First-principles data

- ligand detachment step Ir(hfac)* → Ir* + hfac* on Ir(100), with hfac remaining adsorbed, hfac: hexafluoroacetylacetonate: rev-vdW-DF2 (remark: this method puts whole depositions too far uphill) ΔE_r (each adsorbed species calculated separately) -0.15 eV
- loss of one F atom from adsorbed PF2O to the Rh(100) surface, leaving PFO* and F*: optB88-vdW//rev-vdW-DF2 (remark: not checked against measurements) ΔE_r (each adsorbed species calculated separately) 0.10 eV